Calculated properties

We ran r2SCAN on CsK2AuO2 [Pnnm] and found that its magnetic moment per atom is 0.00 Bohr magnetons per atom. When CsPbIO6 [P312] is calculated with r²SCAN+rVV10, the magnetic moment per atom is 0.00 Bohr magnetons per atom. When Mg(ClO4)2 [P-3] is calculated with r2SCAN, the magnetic moment per atom is 0.00 Bohr magnetons per atom. When Fe7TiO12 [R-3m] is calculated with r²SCAN+U, the mass density is 4.84 g/cc, the signed distance to the hull of all other phases (positive above) is 58 meV atom⁻¹ and the electronic density of states at the Fermi level N(EF) is 0.24 per eV per atom. When GePO2F5 [I2_12_12_1] is calculated with r2SCAN, the mass density is 2.73 g/cc, the signed distance to the hull of all other phases (positive above) is -11 meV atom⁻¹ and the cohesion energy is 4.44 eV atom⁻¹. We ran PBE on LuRu2Si2 [I4/mmm] and found that its mass density is 8.79 g/cc, its signed distance to the hull of all other phases (positive above) is -103 meV atom⁻¹, its cohesion energy is 6.21 eV atom⁻¹ and its electronic density of states at the Fermi level N(EF) is 0.49 per eV per atom. When BaCaAuBi [F-43m] (no spin) is calculated with r²SCAN+rVV10, the computed Eg^dir is 1.01 eV. We ran r²SCAN+U on Co2Al3F15 [P2] and found that its cell volume per atom is 12.5 Å³ per atom.